Relaxed structures from a DFT study of interstitial Li at the Lomer edge dislocation in Ge (Fd-3m)

They can include metastable forms and reference structures, such as a clean host or a free molecule. Learned potentials proposed many of the starting structures, and made any amorphous part.

The defect in the dipole's cell (Ge560Li, charge +1), relaxed in r2SCAN:
561
Lattice="19.962 -20.1924 -2.0262 19.9653 20.1924 1.9898 0 0 16.0607" pbc="T T T"
Ge 20.052 -18.033 -0.015
Ge 22.155 -16.586 -0.019
Ge 18.176 -16.544 -0.019
Ge 20.492 -12.265 -0.017
Ge 24.502 -12.267 -0.021
Ge 16.59 -12.189 -0.028
Ge 12.655 -12.077 -0.017
Ge 10.642 -10.751 -0.006
Ge 14.659 -10.753 -0.009
Ge 18.568 -10.778 -0.015
Ge 22.501 -10.814 -0.019
Ge 26.57 -10.843 -0.023
Ge 8.646 -6.766 -0.006
Ge 12.642 -6.764 -0.01
Ge 16.518 -6.601 -0.012
Ge 20.394 -6.484 -0.016
Ge 24.426 -6.446 -0.02
Ge 28.555 -6.303 -0.024
Ge 32.659 -6.304 -0.027
Ge 10.643 -5.469 -0.008
Ge 6.781 -5.259 -0.006
Ge 14.507 -5.259 -0.011
Ge 18.354 -5.05 -0.015
Ge 22.334 -5.027 -0.017
Ge 26.398 -4.951 -0.022
Ge 34.815 -4.952 -0.029
Ge 30.606 -4.772 -0.026
Ge 9.399 -1.308 -0.008
Ge 11.891 -1.308 -0.009
Ge 5.637 -0.818 -0.002
Ge 15.651 -0.816 -0.014
Ge 1.606 -0.742 0.001
Ge 19.682 -0.741 -0.015
Ge 23.719 -0.688 -0.017
Ge 37.496 -0.689 -0.032
Ge 27.816 -0.554 -0.022
Ge 33.399 -0.559 -0.031
Ge 32.375 2.563 1.912
Ge 19.688 -19.438 1.994
Ge 22.342 -15.154 1.99
Ge 18.376 -15.136 1.994
Ge 20.406 -13.69 1.992
Ge 24.43 -13.733 1.986
Ge 16.583 -13.534 1.997
Ge 10.643 -9.415 2
Ge 14.662 -9.413 1.997
Ge 18.561 -9.388 1.995
Ge 22.5 -9.362 1.989
Ge 26.569 -9.339 1.985
Ge 30.607 -9.332 1.982
Ge 8.627 -8.095 2.002
Ge 12.656 -8.093 1.998
Ge 16.588 -7.97 1.996
Ge 20.49 -7.911 1.992
Ge 24.501 -7.913 1.987
Ge 28.582 -7.822 1.983
Ge 10.644 -4.169 2
Ge 6.87 -3.899 2.001
Ge 14.42 -3.899 1.997
Ge 18.17 -3.634 1.993
Ge 22.152 -3.593 1.99
Ge 26.265 -3.49 1.986
Ge 34.951 -3.49 1.98
Ge 30.604 -3.236 1.982
Ge 8.872 -2.594 2
Ge 12.417 -2.596 1.999
Ge 5.192 -2.214 2.006
Ge 16.096 -2.213 1.994
Ge 20.046 -2.148 1.993
Ge 24.067 -2.104 1.99
Ge 37.148 -2.106 1.975
Ge 28.235 -1.965 1.985
Ge 32.976 -1.969 1.978
Ge 8.275 1.973 2.003
Ge 13.015 1.974 1.996
Ge 4.107 2.115 2.007
Ge 17.184 2.117 1.992
Ge 21.203 2.162 1.99
Ge 25.15 2.227 1.988
Ge 36.072 2.218 1.977
Ge 28.829 2.608 1.985
Ge 10.644 3.242 1.999
Ge 6.304 3.499 2.003
Ge 14.985 3.499 1.996
Ge 19.098 3.608 1.992
Ge 23.077 3.651 1.99
Ge 26.825 3.914 1.981
Ge 34.398 3.908 1.963
Ge 30.595 4.186 1.97
Ge 8.62 7.83 2.002
Ge 12.67 7.83 1.998
Ge 16.751 7.925 1.995
Ge 20.762 7.929 1.99
Ge 24.661 7.99 1.986
Ge 28.589 8.129 1.969
Ge 10.645 9.339 2
Ge 14.681 9.349 1.997
Ge 18.75 9.377 1.994
Ge 22.689 9.409 1.988
Ge 26.58 9.443 1.983
Ge 24.735 13.592 1.986
Ge 16.828 13.746 1.997
Ge 20.859 13.708 1.992
Ge 22.897 15.142 1.99
Ge 18.918 15.165 1.993
Ge 20.053 -18.031 4.001
Ge 22.156 -16.585 3.998
Ge 18.176 -16.543 4.006
Ge 20.493 -12.264 4.002
Ge 24.502 -12.267 3.995
Ge 16.591 -12.189 4.021
Ge 12.656 -12.075 4.015
Ge 10.643 -10.751 4.007
Ge 14.66 -10.752 4.003
Ge 18.568 -10.779 4.006
Ge 22.502 -10.814 3.997
Ge 26.57 -10.843 3.993
Ge 8.646 -6.766 4.01
Ge 12.642 -6.764 4.006
Ge 16.518 -6.601 4.004
Ge 20.394 -6.484 3.999
Ge 24.425 -6.446 3.995
Ge 28.555 -6.303 3.991
Ge 32.659 -6.304 3.989
Ge 10.643 -5.469 4.007
Ge 6.781 -5.259 4.009
Ge 14.507 -5.259 4.005
Ge 18.354 -5.05 4.001
Ge 22.334 -5.027 3.998
Ge 26.398 -4.952 3.993
Ge 34.816 -4.953 3.986
Ge 30.607 -4.772 3.99
Ge 9.399 -1.308 4.007
Ge 11.891 -1.308 4.006
Ge 5.638 -0.818 4.014
Ge 15.652 -0.816 4.001
Ge 1.608 -0.742 4.016
Ge 19.684 -0.74 4
Ge 23.722 -0.688 3.998
Ge 37.501 -0.69 3.983
Ge 27.82 -0.553 3.994
Ge 33.409 -0.556 3.985
Ge 7.866 0.558 4.01
Ge 13.423 0.559 4.003
Ge 3.763 0.699 4.015
Ge 17.527 0.701 4
Ge 21.566 0.756 3.998
Ge 25.595 0.832 3.996
Ge 35.626 0.826 3.984
Ge 29.35 1.317 3.991
Ge 31.844 1.286 3.99
Li 32.462 3.952 3.992
Ge 10.646 4.777 4.007
Ge 6.438 4.96 4.011
Ge 14.854 4.961 4.003
Ge 18.915 5.041 4
Ge 22.888 5.066 3.997
Ge 26.724 5.267 3.993
Ge 34.548 5.32 3.989
Ge 30.539 5.543 3.991
Ge 8.595 6.311 4.009
Ge 12.695 6.311 4.006
Ge 16.824 6.459 4.003
Ge 20.852 6.502 3.999
Ge 24.72 6.622 3.995
Ge 28.543 6.825 3.992
Ge 32.607 6.793 3.989
Ge 18.753 10.829 4.002
Ge 22.692 10.803 3.996
Ge 26.589 10.778 3.994
Ge 14.683 10.853 4.005
Ge 24.663 12.222 3.994
Ge 16.751 12.279 4.004
Ge 20.762 12.281 3.999
Ge 12.669 12.37 4.007
Ge 19.102 16.598 4.001
Ge 23.084 16.558 3.998
Ge 21.207 18.044 3.998
Ge 19.687 -19.437 6.009
Ge 22.337 -15.152 6.006
Ge 18.36 -15.125 6.013
Ge 20.398 -13.692 6.008
Ge 24.427 -13.733 6.002
Ge 16.523 -13.575 6.017
Ge 10.644 -9.418 6.017
Ge 14.661 -9.415 6.014
Ge 18.562 -9.387 6.014
Ge 22.5 -9.362 6.005
Ge 26.57 -9.339 6
Ge 30.607 -9.331 5.997
Ge 8.629 -8.096 6.016
Ge 12.656 -8.094 6.013
Ge 16.588 -7.972 6.011
Ge 20.491 -7.91 6.009
Ge 24.501 -7.913 6.003
Ge 28.582 -7.822 5.999
Ge 10.644 -4.169 6.015
Ge 6.871 -3.899 6.017
Ge 14.42 -3.899 6.013
Ge 18.17 -3.634 6.008
Ge 22.152 -3.593 6.006
Ge 26.265 -3.489 6.001
Ge 34.953 -3.49 5.994
Ge 30.605 -3.235 5.998
Ge 8.872 -2.594 6.015
Ge 12.417 -2.596 6.014
Ge 5.193 -2.214 6.021
Ge 16.096 -2.213 6.009
Ge 20.047 -2.147 6.008
Ge 24.067 -2.104 6.006
Ge 37.15 -2.105 5.991
Ge 28.236 -1.965 6.002
Ge 32.977 -1.967 5.995
Ge 8.275 1.973 6.018
Ge 13.015 1.973 6.011
Ge 4.108 2.116 6.023
Ge 17.184 2.117 6.008
Ge 21.203 2.162 6.006
Ge 25.149 2.227 6.004
Ge 36.073 2.219 5.992
Ge 28.829 2.607 5.996
Ge 10.644 3.242 6.015
Ge 6.305 3.499 6.019
Ge 14.985 3.499 6.011
Ge 19.097 3.608 6.008
Ge 23.076 3.652 6.006
Ge 26.825 3.914 6.005
Ge 34.398 3.908 6.014
Ge 30.593 4.187 6.011
Ge 8.621 7.83 6.017
Ge 12.67 7.83 6.014
Ge 16.751 7.925 6.011
Ge 20.762 7.929 6.007
Ge 24.661 7.991 6.004
Ge 28.589 8.129 6.016
Ge 10.645 9.339 6.016
Ge 14.682 9.349 6.013
Ge 18.751 9.377 6.01
Ge 22.689 9.409 6.003
Ge 26.58 9.443 6.004
Ge 24.735 13.592 6.001
Ge 16.828 13.746 6.012
Ge 20.86 13.707 6.007
Ge 22.898 15.142 6.005
Ge 18.918 15.165 6.008
Ge 32.374 2.564 6.069
Ge 20.051 -18.03 8.017
Ge 22.155 -16.586 8.012
Ge 18.174 -16.543 8.018
Ge 20.49 -12.264 8.016
Ge 24.501 -12.267 8.01
Ge 16.587 -12.201 8.022
Ge 12.657 -12.073 8.027
Ge 10.641 -10.754 8.023
Ge 14.662 -10.756 8.021
Ge 18.562 -10.785 8.018
Ge 22.5 -10.815 8.012
Ge 26.569 -10.843 8.008
Ge 8.646 -6.767 8.024
Ge 12.642 -6.765 8.021
Ge 16.518 -6.602 8.019
Ge 20.394 -6.483 8.015
Ge 24.426 -6.446 8.01
Ge 28.556 -6.303 8.006
Ge 32.659 -6.303 8.004
Ge 10.643 -5.47 8.023
Ge 6.782 -5.26 8.024
Ge 14.507 -5.259 8.02
Ge 18.354 -5.05 8.016
Ge 22.335 -5.026 8.014
Ge 26.399 -4.951 8.009
Ge 34.815 -4.952 8.002
Ge 30.607 -4.771 8.006
Ge 9.399 -1.308 8.022
Ge 11.891 -1.309 8.022
Ge 5.638 -0.818 8.029
Ge 15.651 -0.817 8.016
Ge 1.607 -0.741 8.031
Ge 19.682 -0.741 8.016
Ge 23.719 -0.688 8.014
Ge 37.498 -0.688 7.999
Ge 27.816 -0.552 8.01
Ge 33.402 -0.557 8.004
Ge 7.866 0.558 8.026
Ge 13.423 0.559 8.018
Ge 3.763 0.699 8.031
Ge 17.526 0.7 8.015
Ge 21.564 0.756 8.014
Ge 25.591 0.832 8.013
Ge 35.623 0.83 8.005
Ge 29.335 1.324 8.013
Ge 10.645 4.777 8.023
Ge 6.437 4.961 8.027
Ge 14.854 4.961 8.019
Ge 18.917 5.041 8.015
Ge 22.894 5.068 8.013
Ge 26.74 5.277 8.01
Ge 34.47 5.284 8.015
Ge 30.609 5.496 8.016
Ge 8.594 6.311 8.024
Ge 12.695 6.311 8.021
Ge 16.825 6.458 8.018
Ge 20.855 6.501 8.015
Ge 24.728 6.62 8.01
Ge 28.604 6.783 8.011
Ge 32.607 6.788 8.01
Ge 18.753 10.829 8.017
Ge 22.692 10.803 8.011
Ge 26.587 10.779 8.012
Ge 14.683 10.853 8.02
Ge 24.662 12.223 8.01
Ge 16.751 12.279 8.019
Ge 20.762 12.281 8.014
Ge 12.67 12.37 8.022
Ge 19.103 16.598 8.017
Ge 23.085 16.558 8.013
Ge 21.207 18.044 8.014
Ge 31.827 1.278 8.06
Ge 19.685 -19.438 10.023
Ge 22.335 -15.152 10.02
Ge 18.357 -15.125 10.024
Ge 20.396 -13.693 10.022
Ge 24.426 -13.734 10.017
Ge 16.519 -13.576 10.027
Ge 10.643 -9.417 10.03
Ge 14.663 -9.415 10.027
Ge 18.56 -9.39 10.025
Ge 22.5 -9.362 10.019
Ge 26.569 -9.339 10.015
Ge 30.607 -9.332 10.012
Ge 8.629 -8.096 10.032
Ge 12.656 -8.095 10.028
Ge 16.588 -7.972 10.026
Ge 20.489 -7.912 10.023
Ge 24.501 -7.913 10.018
Ge 28.582 -7.822 10.014
Ge 10.644 -4.17 10.03
Ge 6.871 -3.9 10.032
Ge 14.42 -3.899 10.027
Ge 18.17 -3.634 10.023
Ge 22.153 -3.592 10.021
Ge 26.266 -3.488 10.017
Ge 34.952 -3.49 10.011
Ge 30.606 -3.234 10.013
Ge 8.872 -2.595 10.03
Ge 12.417 -2.597 10.029
Ge 5.193 -2.215 10.036
Ge 16.096 -2.213 10.024
Ge 20.046 -2.148 10.023
Ge 24.067 -2.103 10.021
Ge 37.148 -2.105 10.007
Ge 28.236 -1.962 10.019
Ge 32.978 -1.968 10.014
Ge 8.275 1.973 10.033
Ge 13.015 1.974 10.026
Ge 4.107 2.116 10.038
Ge 17.183 2.117 10.023
Ge 21.201 2.163 10.021
Ge 25.148 2.229 10.02
Ge 36.067 2.228 10.011
Ge 28.827 2.617 10.021
Ge 32.378 2.616 10.027
Ge 10.644 3.241 10.03
Ge 6.304 3.499 10.034
Ge 14.984 3.499 10.026
Ge 19.096 3.608 10.023
Ge 23.075 3.651 10.021
Ge 26.822 3.917 10.017
Ge 34.387 3.91 10.015
Ge 30.602 4.185 10.017
Ge 8.62 7.83 10.032
Ge 12.67 7.83 10.029
Ge 16.751 7.925 10.026
Ge 20.762 7.928 10.021
Ge 24.662 7.991 10.017
Ge 28.593 8.117 10.016
Ge 10.645 9.339 10.031
Ge 14.682 9.349 10.028
Ge 18.751 9.377 10.024
Ge 22.689 9.409 10.018
Ge 26.586 9.436 10.016
Ge 24.735 13.592 10.018
Ge 16.828 13.746 10.026
Ge 20.86 13.708 10.023
Ge 22.898 15.142 10.02
Ge 18.918 15.165 10.024
Ge 20.05 -18.031 12.03
Ge 22.154 -16.586 12.027
Ge 18.173 -16.544 12.029
Ge 20.49 -12.265 12.029
Ge 24.501 -12.267 12.024
Ge 16.587 -12.201 12.031
Ge 12.657 -12.073 12.031
Ge 10.641 -10.754 12.037
Ge 14.663 -10.755 12.034
Ge 18.562 -10.786 12.032
Ge 22.5 -10.815 12.026
Ge 26.569 -10.844 12.023
Ge 8.646 -6.767 12.04
Ge 12.642 -6.765 12.035
Ge 16.518 -6.602 12.034
Ge 20.394 -6.483 12.028
Ge 24.426 -6.446 12.025
Ge 28.555 -6.303 12.022
Ge 32.658 -6.303 12.019
Ge 10.643 -5.47 12.038
Ge 6.782 -5.26 12.04
Ge 14.507 -5.259 12.035
Ge 18.354 -5.051 12.032
Ge 22.335 -5.026 12.028
Ge 26.398 -4.951 12.024
Ge 34.816 -4.954 12.017
Ge 30.606 -4.771 12.02
Ge 9.399 -1.308 12.037
Ge 11.891 -1.308 12.037
Ge 5.637 -0.818 12.044
Ge 15.651 -0.817 12.032
Ge 1.606 -0.741 12.047
Ge 19.683 -0.74 12.031
Ge 23.721 -0.686 12.029
Ge 37.495 -0.687 12.014
Ge 27.821 -0.546 12.025
Ge 33.39 -0.546 12.018
Ge 7.865 0.558 12.041
Ge 13.423 0.559 12.033
Ge 3.762 0.699 12.045
Ge 17.526 0.701 12.03
Ge 21.565 0.756 12.028
Ge 25.594 0.832 12.027
Ge 35.619 0.829 12.015
Ge 29.355 1.32 12.022
Ge 31.848 1.314 12.02
Ge 10.645 4.777 12.038
Ge 6.436 4.961 12.042
Ge 14.854 4.961 12.034
Ge 18.916 5.041 12.03
Ge 22.893 5.068 12.028
Ge 26.739 5.28 12.023
Ge 34.47 5.277 12.019
Ge 30.604 5.492 12.022
Ge 8.593 6.311 12.04
Ge 12.695 6.311 12.036
Ge 16.824 6.458 12.033
Ge 20.855 6.502 12.03
Ge 24.727 6.621 12.024
Ge 28.605 6.785 12.021
Ge 32.605 6.782 12.019
Ge 18.753 10.829 12.032
Ge 22.692 10.803 12.026
Ge 26.59 10.775 12.024
Ge 14.683 10.853 12.036
Ge 24.665 12.22 12.024
Ge 16.751 12.279 12.034
Ge 20.762 12.28 12.029
Ge 12.669 12.37 12.037
Ge 19.103 16.599 12.032
Ge 23.084 16.559 12.028
Ge 21.207 18.045 12.029
Ge 19.685 -19.439 14.037
Ge 22.336 -15.153 14.035
Ge 18.359 -15.126 14.036
Ge 20.397 -13.692 14.036
Ge 24.426 -13.734 14.032
Ge 16.523 -13.576 14.037
Ge 10.644 -9.418 14.044
Ge 14.661 -9.416 14.041
Ge 18.562 -9.387 14.037
Ge 22.5 -9.362 14.034
Ge 26.569 -9.339 14.03
Ge 30.607 -9.332 14.027
Ge 8.629 -8.097 14.048
Ge 12.656 -8.094 14.043
Ge 16.587 -7.972 14.042
Ge 20.491 -7.91 14.037
Ge 24.501 -7.913 14.033
Ge 28.582 -7.822 14.029
Ge 10.644 -4.169 14.045
Ge 6.87 -3.899 14.047
Ge 14.42 -3.899 14.043
Ge 18.17 -3.633 14.038
Ge 22.152 -3.593 14.036
Ge 26.265 -3.489 14.031
Ge 34.951 -3.491 14.024
Ge 30.606 -3.235 14.028
Ge 8.872 -2.594 14.045
Ge 12.417 -2.596 14.044
Ge 16.096 -2.213 14.039
Ge 20.046 -2.147 14.038
Ge 24.067 -2.104 14.036
Ge 37.147 -2.106 14.02
Ge 28.235 -1.963 14.03
Ge 32.977 -1.969 14.02
Ge 8.275 1.973 14.048
Ge 13.015 1.974 14.041
Ge 17.183 2.117 14.038
Ge 21.201 2.163 14.036
Ge 25.148 2.229 14.033
Ge 36.065 2.227 14.021
Ge 28.826 2.616 14.023
Ge 32.377 2.615 14.015
Ge 10.644 3.242 14.045
Ge 6.304 3.499 14.049
Ge 14.984 3.499 14.042
Ge 19.096 3.608 14.038
Ge 23.075 3.651 14.035
Ge 26.823 3.916 14.028
Ge 34.386 3.909 14.023
Ge 30.602 4.184 14.026
Ge 8.62 7.83 14.047
Ge 12.67 7.83 14.044
Ge 16.751 7.925 14.041
Ge 20.762 7.929 14.036
Ge 24.663 7.991 14.032
Ge 28.593 8.116 14.027
Ge 10.644 9.339 14.046
Ge 14.682 9.349 14.043
Ge 18.751 9.377 14.04
Ge 22.69 9.409 14.034
Ge 26.587 9.436 14.031
Ge 24.735 13.592 14.03
Ge 16.828 13.745 14.042
Ge 20.859 13.708 14.037
Ge 22.897 15.142 14.035
Ge 18.918 15.165 14.039
Ge 5.193 -2.214 14.051
Ge 4.107 2.116 14.053
Ge 13.423 0.559 16.048
Ge 17.526 0.701 16.045
Ge 21.564 0.755 16.043
Ge 25.592 0.831 16.04
Ge 35.62 0.828 16.025
Ge 29.335 1.323 16.03
Ge 31.825 1.277 15.981
Ge 14.854 4.961 16.049
Ge 18.917 5.041 16.045
Ge 22.894 5.067 16.042
Ge 26.74 5.277 16.036
Ge 34.47 5.283 16.022
Ge 30.609 5.496 16.027
Ge 16.825 6.458 16.048
Ge 20.855 6.502 16.044
Ge 24.728 6.62 16.039
Ge 28.603 6.782 16.033
Ge 32.607 6.788 16.027
Ge 18.753 10.83 16.047
Ge 22.691 10.803 16.041
Ge 26.587 10.779 16.035
Ge 24.662 12.223 16.038
Ge 16.75 12.279 16.049
Ge 20.761 12.281 16.044
Ge 19.102 16.599 16.047
Ge 23.084 16.558 16.043
Ge 21.206 18.044 16.043
Ge 7.865 0.558 16.056
Ge 3.762 0.698 16.06
Ge 10.645 4.777 16.053
Ge 6.436 4.961 16.056
Ge 8.594 6.311 16.055
Ge 12.695 6.311 16.051
Ge 14.683 10.853 16.051
Ge 12.669 12.37 16.052
